Calculated properties

Crystal, Symmetry, Theory, Electronic DOS in a window of about ±0.2 eV centered on the Fermi energy [states/eV per atom], Average electron speed at the Fermi level [10⁵ m/s], Electron spin polarization in an energy window around EF [%], max. atomic spin moment ms [μ_B]
FeH3, Pm-3m, rSCAN, 0.432, 3.588, -79.15, 0.794